Simulation summary

Crystal & Space group & System & Method & Remark & Result \\
\hline
Si2N2O & Cmc21 & Cu on Si's site, net spin 2 μB at charge -1 and 1 μB at charge -2 & HISS & such values missed their lab check & vertical PL energy, conduction band electron captured by the defect at q = -1 3.84 eV; vertical photoionization energy for electron emission from charge state -2 5.35 eV; vertical optical emission energy, defect to valence band, charge -2 before capture 2.08 eV; E$_{abs}$ for hole photoemission to the valence band from q = -1 (vertical) 3.59 eV \\
amorphous In-Ga oxide (In:Ga = 1:1) & - & O atom (bonded to 2 In and 1 Ga; 2.79 Å from the defect) at interstitial H (charge -1; as H on metal; nearest metals In at 1.7 Å, Ga at 2.7 Å, In at 2.8 Å, Ga at 2.8 Å and Ga at 3.4 Å) & r²SCAN & such values missed their lab check; a learned potential made the glass; usually not the lowest form at this charge & C_Q (e²qQ/h) of ¹⁷O 4.97 MHz; η$_Q$ 0.45 \\
cubic Sc2O3 & Ia-3 & N on O's site next to Zr on Sc's site, charge -2, on the Sc site with 6 O at 2.08 to 2.16 Å, atom: Zr with 5 O at 2.08 to 2.38 Å and 1 N at 2.10 Å, part of the defect & PBEsol ΔSCF on r2SCAN geometries & such values missed their lab check, which had only other elements & Zr 3d BE shift referenced to the zirconium-on-scandium defect with charge +1 -2.34 eV \\
h-boron nitride & P6$_3$/mmc & complex formed by an O-for-N substitution and an O-for-N substitution, at the measured lattice, charge -1, spin 1/2, about C1 symmetry, nucleus: O with 2 B at 1.37 Å, part of the defect, 2.56 Å from the atom with the most spin & r2SCAN on HSE06 geometries & the sign means little, as η is near 1 & C$_Q$(¹⁷O) -5.27 MHz \\